First-principles data

According to r²SCAN+rVV10, a surface W atom (bonded to 10 W, and to 2 Cl of the adsorbate; 0.1 Å above the adsorbate-free surface's top heavy atom) beside the adsorbed product of the step WCl4* → WCl3* + Cl* (earlier: WCl5 dissociates at its bond to Cl) on bare W(110) (coverage 0.88 per nm²) (remark: the product may have lower forms) has a d_min(W–W) of 2.73 angstrom, a longest W–W bond length of 3.16 angstrom, a shortest W–Cl_ads bond distance of 2.58 angstrom and a d_max(W–Cl_ads) of 2.61 angstrom.